Computed values

revPBE+D3(BJ) predicts that an isolated sheet of ordered Sn0.5Ge0.5Se2 (space group P2/m) (1 layer) (remark: doubtful: it includes the strain energy of another functional's geometry) has a ΔE_f of -0.10 eV per atom.
MACE-MPA-0 (machine-learned potential) predicts that HfZr4O10 (space group I4/m) has a ΔE_f of -3.49 eV per atom.